Ba₂ZnO₃ [C2/c], (0 0 1) facet, outermost layer O, subsurface Ba by r²SCAN => filled surface states above valence top 0.22 eV, empty surface states below conduction bottom 0.33 eV, tensile surface stress averaged over directions 0.9 N/m
Bi₂O(SO₄)₂ [P-1], (0 1 0) facet, outermost layer O, subsurface half a layer of O, half a layer of O and Bi by r²SCAN => filled surface states above valence top 0.94 eV, empty surface states below conduction bottom 0.11 eV, tensile surface stress averaged over directions 0.7 N/m
C5H10ErNO8 [P21], (101) surface, ending in O (out of NO2) over 2 O (out of C2H5O2), half a plane of H, C, C2H5 (out of C2H5O2), NO (out of NO2) and 2 O by r²SCAN+rVV10 (remark: 4f levels left out) => filled surface states above valence top 0.89 eV, tensile surface stress averaged over directions 0.1 N/m
Ba₂LaBiO₆ [C2/m], (0 0 1) facet, outermost layer half a layer of La, subsurface O by r²SCAN => filled surface states above valence top 0.15 eV, tensile surface stress averaged over directions 0.7 N/m
In2(CN2)3 [R-3c], (10-11) surface, ending in CN2 over InN by r²SCAN => filled surface states above valence top 0.69 eV, tensile surface stress averaged over directions 0.7 N/m
CuCrO2 [P63/mmc], (10-11) surface, ending in half a plane of O over half a plane of CuO, half a plane of Cr, half a plane of CuO, half a plane of O and Cr by r²SCAN+U => filled surface states above valence top 0.43 eV, empty surface states below conduction bottom 0.78 eV, tensile surface stress averaged over directions 0.2 N/m
CaAl₁₂O₁₉ [P6₃/mmc], (10-10) facet, outermost layer Ca (out of CaAl₆O₂), subsurface O, half a layer of O, Al₆O₂ (out of CaAl₆O₂) and 2 O by r²SCAN => filled surface states above valence top 0.72 eV, empty surface states below conduction bottom 1.01 eV, tensile surface stress averaged over directions 2.7 N/m
Sn(SeO₃)₂ [P2₁/c], (0 0 1) facet, outermost layer SeO, subsurface O and O by r²SCAN => filled surface states above valence top 0.20 eV, empty surface states below conduction bottom 0.15 eV, tensile surface stress averaged over directions 0.1 N/m
Ba₃Sn₂O₇ [I4/mmm], (1 1 2) facet, outermost layer Ba (out of BaO), subsurface O (out of BaO) and 2 O by r²SCAN => filled surface states above valence top 0.33 eV, tensile surface stress averaged over directions 0.8 N/m
KNa₂FeO₃ [Pnma], (0 0 1) facet, outermost layer 2 Na, subsurface O by r²SCAN+U => filled surface states above valence top 0.29 eV, empty surface states below conduction bottom 0.74 eV, tensile surface stress averaged over directions -0.6 N/m
Ca₁₀(PO₄)₆Te [P-3], (01-11) facet, outermost layer O, subsurface Ca and O by r²SCAN => filled surface states above valence top 0.46 eV, empty surface states below conduction bottom 0.82 eV, tensile surface stress averaged over directions -0.7 N/m
ZnAl2GeN4 [I-42m], (101) surface, ending in half a plane of Zn over N by r²SCAN => filled surface states above valence top 1.26 eV, empty surface states below conduction bottom 1.06 eV, tensile surface stress averaged over directions -0.7 N/m
Tm₂MgSe₄ [Fd-3m], (1 1 0) facet, outermost layer half a layer of Tm, subsurface Se by r²SCAN+rVV10 (remark: 4f levels left out) => filled surface states above valence top 0.97 eV, tensile surface stress averaged over directions 0.7 N/m
K2NiF4-type Rb₂MgF₄, (0 0 1) facet, outermost layer RbF, subsurface MgF₂ by r²SCAN => filled surface states above valence top 0.13 eV, tensile surface stress averaged over directions 0.4 N/m
olivine-type Na₂ZnCl₄, (0 1 0) facet, outermost layer half a layer of Na, subsurface Cl by r²SCAN => filled surface states above valence top 0.33 eV, tensile surface stress averaged over directions 0.2 N/m
Cs₂CrH₄F₁₀ [P2₁/c], (1 0 -1) facet, outermost layer H, subsurface F, F and F by r²SCAN+U => filled surface states above valence top 0.40 eV, tensile surface stress averaged over directions 0.0 N/m